Simulation summary

Within r2SCAN-D4//ωB97X-D3(BJ), the gas-phase dissociative ionization e⁻ + BH3(NMe3) → BH3⁺ + NMe3 + 2 e⁻ (remark: not checked against measurements) is found to have a thermodynamic threshold (T = 0 K) of 13.28 eV. an isolated neutral Lu–Bi atom pair (lowest-energy electronic solution found, interaction potential in units of the bare nucleus–nucleus Coulomb energy) was studied in scalar-relativistic r2SCAN (remark: not checked against measurements; lacks spin-orbit coupling, which matters here), where its interatomic screening function at 1.2 Å separation equals 0.00205, its interatomic screening function at 1.3 Å separation equals 0.00148, its interatomic screening function at 1.4 Å separation equals 0.00107, its interatomic screening function at 1.5 Å separation equals 0.000769, its interatomic screening function at 1.6 Å separation equals 0.000546 and its interatomic screening function at 1.8 Å separation equals 0.000260. Within r2SCAN+rVV10, the reaction Ca-O + H2O → Ca-OH + H-O of one molecule with one Ca-O bond in CaMgSi₂O₆ (amorphous) (at one 2.56 Å bond picked as typical, with the attacked Ca bonded to 7 O, and the leaving O to 1 Si, 1 Mg and 2 Ca at angles of 92°, 93° and 96° to the bond) (remark: this method missed its lab check on reaction energies; a learned potential made the glass; other bonds change too; the search is unsure in glasses with a metal; the molecule falls apart with no barrier) is found to have a free energy change of the reaction at 25 °C with every gaseous species at 1 bar of 0.77 eV, a free energy change of the reaction at 400 °C with every gaseous species at 1 bar of 1.42 eV and a free energy change of the reaction at 900 °C with every gaseous species at 1 bar of 2.26 eV. Within LAK on r2SCAN geometries, an H atom (of a hydroxyl; nearest O at 0.987 and 1.62 Å; its O has Ga at 1.94 Å (which has 5 O), In at 2.09 Å (5 O)) at interstitial H (charge +1; as a hydroxyl; nearest metals Ga at 2.4 Å, Ga at 2.6 Å, In at 2.6 Å, Ga at 2.8 Å and Ga at 2.9 Å) in a-InGaZnO (In:Ga:Zn = 1:4:1) (remark: such values missed their lab check, which had only other elements; a learned potential made the glass; includes a lasting rearrangement of the glass) is found to have a ²H QCC (C_Q) of 0.214 MHz and a quadrupole asymmetry parameter η of 0.12. an O dangling bond (backed by two Al) near the interface of amorphous Al₂O₃ on monolayer MoS₂ (depth in a-Al₂O₃ = 1.2 Å, relative to interface 1) was studied in HSE06+D3(BJ) (remark: one site in one model; a metastable level; this method missed its lab check), where its defect level (0/-1) above the valence band edge of monolayer MoS₂ equals 0.31 eV, its transition level below conduction band of monolayer MoS2 (0/-1) equals 1.81 eV, its thermodynamic transition level ε(0/-1) relative to the valence band maximum of amorphous Al₂O₃ equals 0.90 eV and its EC − Et (0/-1, a-Al₂O₃) equals 4.54 eV. Within r2SCAN-D4/SMD//B3LYP-D4, the aqueous reaction H3PO4 + Ga(OH)2(OGaF(OH)(H2O))(H2O) → P(O)(OH)2(OGaF(OH)(H2O)) + Ga(OH)3(H2O) (1 M undissociated species in pure water, implicit solvent only) (remark: checked against only a few measurements) is found to have a reaction Gibbs energy ΔrG at 25 °C of 5.2 kJ/mol. ZnEt2 adsorbed on bare AlN(10-10) (coverage 0.59 per nm², reacted: split into ZnC2H5 (on N) and C2H5 (on Al), 1 Zn-C bond opened) was studied in r2SCAN+rVV10 (remark: not checked against measurements; other products may be lower), where its reactive adsorption energy E_ads vs. gas-phase adsorbate (more negative = stronger binding) equals -2.83 eV. the gas-phase dissociation CoMe(CO)2 → Co(CO)2 + CH3 was studied in B2GP-PLYP-D3(BJ)//ωB97X-D3(BJ) (remark: not checked against measurements; the double hybrid and the other functionals disagree; spin-contaminated), where its D_0 equals 0.93 eV.